First-principles data

B3LYP-D4/C-PCM with 12 explicit outer waters gives [La(NH₃)(H₂O)₇]³⁺(aq) (geometry: square antiprism, spin state: singlet) an avg. d(La–NH3) of 2.703 Å, a ⟨r(La–OH2)⟩ of 2.638 Å, a number of H-bonds donated to outer-shell waters of 15 and a H-bond count with outer waters (solute as acceptor) of 4.